At the r²SCAN+rVV10 level, Ba2La2Se5 (barium lanthanum selenide) [Cmce] shows a mean Bader charge (Ba) of 1.43 e, a mean Bader charge (La) of 1.83 e and a mean Bader charge (Se) of -1.30 e.